r²SCAN predicts that Zr18Ta18C27O (C2/m) (no spin) has a ΔE$_f$ of -0.91 eV per atom. HSE predicts that TlSe-type InTlTe$_2$ has a calculated direct band gap of 1.08 eV and a bandgap calculated with spin–orbit coupling (SOC) of 0.84 eV. Measurements on it find a band gap of 0.86 eV (indirect). r²SCAN predicts that anticotunnite Li$_2$O has a net magnetic moment μ of 0.00 μB per atom. r²SCAN predicts that YPdSi (Pmmn) has a ΔE$_f$ of -1.05 eV per atom. r²SCAN gives a hexagonal ZnCuBa$_2$(0001) slab (No. 194) (remark: on (0001), next to Ba) a dissociation barrier of adsorbed NH$_3$ (r2SCAN) of 1.02 eV, a NH$_3$ dissociation barrier starting from the gas-phase molecule at the r2SCAN level of 0.53 eV and an E$_{TS}$(NH$_3$ dissociation, r²SCAN) of 0.529 eV. r²SCAN gives triclinic Au$_3$Ag$_5$S$_4$ (No. 1) a D$_{calc}$ of 7.68 g/cm3 and a cohesive energy of 3.14 eV per atom. RPA, on RPBE's structures gives a D022 Al$_3$Ti(112) slab (sites: 2) an adsorption energy of CO in the random phase approximation of -1.12 eV. r²SCAN+rVV10 predicts that monoclinic Ag$_8$Hg$_3$Ge$_4$RuTe$_8$S$_8$ (No. 5) has a D$_{calc}$ of 6.23 g/cm3, an energy relative to competing phases of 120 meV/atom and a cohesive energy of 3.10 eV per atom.